{"formula": "MnFeGa", "sg": "Pnma", "xc": "r2SCAN", "bulk modulus B_0 [GPa]": 125}